Computed values

Q: What does PBEsol give for TiVO$_{4}$ (space group I4$_{1}$md, no. 109)?
A: The density of states within about 0.4 eV of the Fermi level is 0.338 states/eV per atom, the spin polarisation near the Fermi level is 79.45 % and the largest spin moment on one atom is 0.943 μB.

Q: What does PBE give for ordered Ta$_{0.8}$Nb$_{0.2}$C (space group I4/mmm, no. 139) (4 GPa)?
A: The lattice constant a is 3.153 Å, the lattice constant c is 22.29 Å, the density is 13.14 g/cm³, the mean distance to the nearest neighbour is 2.222 Å, the shortest distance from Nb to its first shell of neighbours is 2.229 Å and the longest distance from Nb to its first shell of neighbours is 2.239 Å.

Task: estimate the MS2 result for a free-standing 2D crystal of boron nitride (strained +2.25% along both in-plane axes) (remark: without LO-TO splitting).
Answer: highest zone-center phonon 1265 cm⁻¹

Task: estimate the PBE+D3(BJ) result for zirconium trichloride (space group P6$_{3}$/mcm, no. 193) (-0.75% [1$\bar{1}$00] uniaxial strain) (remark: doubtful).
Answer: density of states within about 0.2 eV of the Fermi level 0.385 states/eV per atom

Q: What does PBEsol give for MoIr (space group R-3m)?
A: The elastic Debye temperature is 442.7 K.

Task: estimate the PBE result for Fe$_{3}$CoPt$_{3}$Ni$_{5}$ (space group Pmmm, no. 47).
Answer: density of states within about 0.4 eV of the Fermi level 0.888 states/eV per atom, spin polarisation near the Fermi level -50.91 % and largest spin moment on one atom 2.970 μB

Task: estimate the WC result for TiSiC2 (space group P3m1) (remark: doubtful).
Answer: hole mass (harmonic mean over directions) 1.001 m_e

Q: What does LDA give for ScAlP$_{2}$ (space group P3m1, no. 156) (1 GPa)?
A: The mean electronic relative permittivity is 9.216 and the long-wavelength refractive index (mean over directions) is 3.036.

Task: estimate the MACE-MPA-0 (machine-learned potential) result for ordered Sn$_{0.5}$Ge$_{0.5}$Te (space group R$\bar{3}$m, no. 166) (+3.6% (0001) biaxial strain).
Answer: lowest optical phonon at the zone centre (negative if imaginary) -68.73 cm⁻¹

Task: estimate the r2SCAN result for magnesium titanate (space group C2/m, no. 12) (+1% (001) biaxial strain).
Answer: electron effective mass 5.07 electron masses

Q: What does PBEsol give for Ru4IrNi3 (space group Fmm2) (-1% biaxial strain in the (010) plane)?
A: The longest distance from Ir to its first shell of neighbours is 2.631 Å and the strain normal to the (010) plane is 0.823 %.

Q: What does r2SCAN give for Ag$_{2}$FeO$_{2}$F (space group C2/m, no. 12)?
A: The largest spin moment on one atom is 4.060 μB.